## Ta6SnSb in Pm-3
DFT (PBEsol) results
energy of formation: -0.13 eV/atom

## In2PSb in P-4m2
PET-MAD-S 1.6 (machine-learned potential) results
energy of formation: -0.25 eV/atom